{"compound": "zinc-blende InP", "space_group": "F-43m", "system": "interstitial C, neutral, 2 unpaired electrons", "method": "r2SCAN", "shortest C–P interatomic distance [Å]": 1.69, "shortest C–In interatomic distance [Å]": 2.20, "2nd shortest C-In interatomic distance around C [Å]": 2.21}